We ran DFT (r2SCAN) on Ta₂ZrB₆ in P6/mmm and found that its formation energy is -0.82 eV per atom.
When LaIr4Ge3P9 in R3 is calculated with DFT (r2SCAN), the formation energy is -0.80 eV per atom.
When W₃Si₂O₁₃ in P1 is calculated with r2SCAN+U, the formation energy is -2.47 eV per atom.
We ran r2SCANh on Al₂Ga₂Au₃NaS₈ in Pbam and found that its formation energy is -0.85 eV per atom.
When Al₂Be₂CSe₃ in P4̄m2 is calculated with DFT (r2SCAN), the formation energy is -0.71 eV per atom.
We ran DFT (r2SCAN) on HfIr3H in Pm-3m and found that its formation energy is -0.64 eV per atom.
We ran r2SCAN+rVV10 on Al₂GaTlAs₄ in I4̄2m and found that its formation energy is -0.38 eV per atom.
We ran DFT (r2SCAN) on AuBaO₂ in P4/mmm and found that its formation energy is -1.56 eV per atom.